First-principles data

We ran r2SCAN+rVV10 on a surface Zn atom (bonded to 2 O and 2 F, and to O of the adsorbate; 1.0 Å below the adsorbate-free surface's top heavy atom) beside intact adsorbed RuO4 on fluorinated hexagonal (wurtzite) ZnO(10-10) with a surface F density of 11.9 nm⁻² (adsorbate coverage of 0.75 per nm²) (remark: the surface is metastable, as it has a lower form) and found that its shortest bond length Zn-O is 1.89 Å, its longest bond length Zn-O is 2.14 Å, its shortest bond length Zn-F is 1.96 Å, its longest bond length Zn-F is 2.03 Å and its bond length Zn-O (to the adsorbate) is 2.13 Å.

We ran r²SCAN on amorphous TiSi2O6 with one added Ni atom (q = 0, average of the lowest-energy sites of the cells) (remark: not checked against measurements; a learned potential made the glass; an electronic state is unsure) and found that its solution energy (against bulk Ni) is 1.51 eV and its solution energy (against a free Ni atom) is -3.08 eV.

When the ligand transfer Cl* + CF3COOH → CF3COO* + HCl, which hands CF3COO to a top Hf atom (originally bonded to 4 O and 3 Cl) on chlorinated monoclinic HfO2(-111) surface at a Cl coverage of 9.2 nm⁻² (A = 1.31 nm² per surface cell) is calculated with RPBE//r2SCAN+rVV10 (remark: not checked against measurements; includes the strain of a crowded layer), the adsorption energy before reaction (negative if bound) is 0.05 eV and the reaction energy (from the separated reactants to the separated products, in the surface's lowest form found) is 0.19 eV.

When a Ga atom (bonded to 4 O; 2.55 Å from the defect) at interstitial H (charge -1; as a hydroxyl; nearest metals Ga at 2.6 Å, Ga at 2.7 Å, In at 2.9 Å, Ga at 3.0 Å and Ga at 3.4 Å) in non-crystalline InGaZnO4 is calculated with HSE06 on r2SCAN geometries (remark: such values missed their lab check; a learned potential made the glass; metals trap two of the electrons, and in HSE06 such forms are almost never as stable as charge +1; includes a lasting rearrangement of the glass; the sign means little, as η is near 1), the quadrupole coupling C_Q of ⁷¹Ga is 25.7 MHz.